GFN1-xTB (tight binding) gives WMo3S6Se2 [Imm2] (remark: doubtful: it relaxed to a cell whose proportions differ from the given one's by over 8%) a volume of 18 Å³ per atom. MVS gives Ga2SSeTe [Pm] (remark: doubtful) a hole mass (harmonic mean over directions) of 0.509 m_e. r2SCAN predicts that BaSrCo4C4 [I422] has a formation energy of 0.2 eV per atom. WC predicts that Y3TiN [Pm-3m] has a density of states within about 0.2 eV of the Fermi level of 1.257 states/eV per atom, a spin polarisation near the Fermi level of 14.60 % and a largest spin moment on one atom of 1.351 μB. rVV10 predicts that C2H6Zn [P2_1/c] has an electron effective mass of 0.65 electron masses. LDA predicts that Zr2RuSi2 [Immm] has a density of states within about 0.2 eV of the Fermi level of 0.578 states/eV per atom. As measured, Cr3Te4 (C2/m) has a saturation moment per atom of 0.857 μB (approximate, printed per Cr atom). PBEsol gives Cr3Te4 [C2/m] a magnetic moment of 1.4 μB per atom. r2SCAN-L gives Te [P3121] (+2.4% uniaxial strain along [0001]) an energy relative to the unstrained cell of 2.381 meV/atom and a uniaxial stress, positive in tension of 0.865 GPa. r2SCAN gives MgV2O5 [Cmcm] a magnetic moment of 0.2 μB per atom. r2SCAN+D3(BJ) gives C2H12B2N2 [P2_1/c] (remark: doubtful) an electron effective mass of 1.27 electron masses. SevenNet-l3i5 (machine-learned potential) gives BaPd2Cd [Pmmn] a formation energy of -0.5 eV per atom. SevenNet-l3i5 (machine-learned potential) predicts that ScNiGa [P-62m] has a bulk modulus of 105 GPa. r2SCAN+D3(BJ) predicts that InSbSe3 [Cmc2_1] has a formation energy of -0.5 eV per atom. HSE06 predicts that La2Co4SiGeN2 [Amm2] (spins alternating (010) planes) (remark: doubtful: it includes the strain energy of another functional's geometry) has an energy relative to the ferromagnetic start of 0.92 meV per Co atom. vdW-DF-cx gives MgVI4 [P2/m] a hole mass (harmonic mean over directions) of 2.460 m_e and a largest spin moment on one atom of 2.790 μB. HSE06 predicts that InB2N3 [P6_3/m] has an electron effective mass of 0.31 electron masses.